With optB88-vdW, we obtain for an ilmenite-type LiNbO3(0001) slab (18.9 Å thick film) a valence band maximum below the vacuum level of 6.98 eV.

Calculations on an isolated sheet of BiSbSe2Te (space group R3m) (1L) with LDA (remark: doubtful) yield a valence band maximum below the vacuum level of 5.37 eV.

Calculations on an isolated sheet of BiSbTe3 (space group R3m) (1L) with HSE06 (remark: doubtful) yield a valence band maximum below the vacuum level of 5.35 eV.

Calculations on a CuPt-ordered In0.5Ga0.5P(11-20) slab (6.0 Å thick film) with PBE+D3(BJ) yield a valence band maximum below the vacuum level of 5.24 eV.

In the lab, PbTe (Fm-3m) shows an ionisation energy of 5 eV (sum of gap and electron affinity). Calculations on a rock-salt PbTe(001) slab (16.4 Å thick film) with RPBE yield a valence band maximum below the vacuum level of 4.52 eV.

Calculations on a BeSnAs2(11-20) slab (space group R3m) (3.9 Å thick film) with LDA yield a valence band maximum below the vacuum level of 5.35 eV.

Experiment gives MgO (Fm-3m) an ionisation energy of 9.1 eV (UPS). Calculations on a wurtzite MgO(11-20) slab (9.9 Å thick film) with PBEsol yield a valence band maximum below the vacuum level of 5.64 eV.

Calculations on the (001) surface of Si (space group Ia-3) (10.0 Å film, hydrogen-capped) with PBE yield a valence band maximum below the vacuum level of 4.30 eV.

With HSE06@PBE, we obtain for the (100) surface of Ga3PAs2 (space group Imm2) (7.9 Å film) a valence band maximum below the vacuum level of 5.45 eV.

Calculations on an isolated sheet of ordered AlSe0.5S0.5 (space group R3m) (3-layer stack) with LDA (remark: doubtful) yield a valence band maximum below the vacuum level of 5.89 eV.

With PBE+D3(BJ), we obtain for a beta-Ge3N4(0001) slab (4.7 Å thick film) a valence band maximum below the vacuum level of 6.19 eV.

With HSE06+D3(BJ), we obtain for a Na2MgPb(10-10) slab (space group P63/mmc) (4.5 Å thick film) a valence band maximum below the vacuum level of 2.89 eV.

Calculations on a (11-20) slab of ordered Ba0.5Sr0.5O (~8 Å slab cut parallel to {110} of the cubic parent structure, with Pb occupying the outermost Ba sites) with PBE yield a valence band maximum below the vacuum level of 3.97 eV.

With HSE06@PBE, we obtain for an isolated sheet of W2MoS3Se3 (space group Cm) (1L) (remark: doubtful) a valence band maximum below the vacuum level of 5.47 eV.

Calculations on an isolated sheet of BiTeCl (space group P63mc) (1L) with HSE06@PBE (remark: doubtful) yield a valence band maximum below the vacuum level of 7.24 eV.

When CsCl (Pm-3m) is measured, the ionisation energy is 7.71 eV (photoelectric threshold). With r²SCAN, we obtain for an alpha-CsCl(110) slab (8.4 Å thick film) a valence band maximum below the vacuum level of 5.65 eV.

With PBEsol, we obtain for a (100) slab of NaAlSi (~8 Å thick) a valence band maximum below the vacuum level of 3.32 eV.

Calculations on a Na2CoGaO4(010) slab (space group C2/m) (7.3 Å thick film) with r²SCAN+rVV10 yield a valence band maximum below the vacuum level of 3.82 eV.

With HSE06@PBE, we obtain for a K2NiF4-type Ba2PbO4(001) slab (20.1 Å thick film) a valence band maximum below the vacuum level of 5.16 eV.

Calculations on a LiBO2(110) slab (space group I-42d) (4.5 Å thick film) with HSE06@PBE yield a valence band maximum below the vacuum level of 7.55 eV.

Calculations on an ordered Hf0.5Zr0.5O2(010) slab (space group Cmmm) (13.8 Å thick film) with HSE06@PBE yield a valence band maximum below the vacuum level of 8.59 eV.

With PBE+D3(BJ), we obtain for a sheet of LiBiCl4 (space group C2/m) (2 layers) a valence band maximum below the vacuum level of 7.42 eV.

With PBE, we obtain for an isolated sheet of Al5In3Ga4Te2Se10 (remark: doubtful) a valence band maximum below the vacuum level of 5.63 eV.

Calculations on a GaAlO3(11-20) slab (space group R3c) (7.3 Å thick film) with PBE+D3(BJ) yield a valence band maximum below the vacuum level of 7.06 eV.

Calculations on an ordered Ge0.5Si0.5O2(010) slab (space group Pc) (10.2 Å thick film) with PBE+D3 yield a valence band maximum below the vacuum level of 8.04 eV.

Calculations on a (001)-oriented surface of stranskiite (CuZn2As2O8) (6.3 Å thick film) with r²SCAN+D3(BJ) yield a valence band maximum below the vacuum level of 7.84 eV.

Calculations on an ordered Sc0.5Al0.5N(110) slab (space group P4/mmm) (4.3 Å thick film) with HSEsol yield a valence band maximum below the vacuum level of 4.20 eV.

Experimentally, HgSe (F-43m) has an ionisation energy of 5.8 eV (photoelectric threshold). Calculations on a zinc-blende HgSe(110) slab (space group F-43m) (4.3 Å thick film) with r²SCAN yield a valence band maximum below the vacuum level of 5.55 eV.

Calculations on the (10-10) surface of CsCdBr3 (space group P63/mmc) (6.6 Å film) with r²SCAN yield a valence band maximum below the vacuum level of 6.05 eV.

Calculations on an ordered Sn0.5Ge0.5(11-20) slab (space group P3m1) (H-passivated thin film, t = 8.6 Å) with r²SCAN yield a valence band maximum below the vacuum level of 4.58 eV.

In experiments on SnO2 (P42/mnm), the ionisation energy is 7.9 eV. With HSEsol, we obtain for a rutile SnO2(100) slab (9.5 Å thick film) a valence band maximum below the vacuum level of 9.31 eV.

Measurements on SnS2 (P-3m1) find an ionisation energy of 6.54 eV. Calculations on an isolated sheet of 4H-SnS2 (1L) with PBE+D3(BJ) yield a valence band maximum below the vacuum level of 6.76 eV.